Computed values

compound & symmetry & theory & remark & magnetic moment [μB per atom] \\
\hline
Rb2ThIrO6 & #225 & hybrid DFT (HSE06) & - & 0.00 \\
Ga2Te3 & Cc & r²SCANh & - & 0.00 \\
GeW2O6 & Pmc21 & DFT (r2SCAN) & the magnetic order is undecided & 0.05 \\
La2VTe5 & #6 & r²SCAN+rVV10 & - & 0.00 \\
Mg2ZrAu & #131 & DFT (r2SCAN) & the magnetic order is undecided & 0.03 \\
SrLuAgTe3 & #11 & r²SCAN+rVV10 & - & 0.00 \\
RaNdAgTe3 & #63 & r²SCAN+rVV10 & 4f moments left out & 0.00 \\
BaCrMoTe4 & #2 & DFT (r2SCAN) & - & 0.00 \\
IrAsS3 & #10 & r²SCAN+rVV10 & - & 0.00 \\
CaNiScO4 & #13 & hybrid DFT (HSE06) & the magnetic order is undecided & 0.00 \\
TiSn2As4 & #164 & r²SCAN+rVV10 & - & 0.00 \\
HfCo3B2 & #191 & DFT (r2SCAN) & - & 0.00 \\
Y2SbO5 & I4mm & r²SCAN+rVV10 & - & 0.00 \\
Hf2Mn3Co & #194 & DFT (r2SCAN) & the magnetic order is undecided & 1.37 \\
CrAgIn8 & #166 & DFT (r2SCAN) & the magnetic order is undecided & 0.00 \\
NiOsO3(OH) & Pm & r²SCAN+U & - & 0.12 \\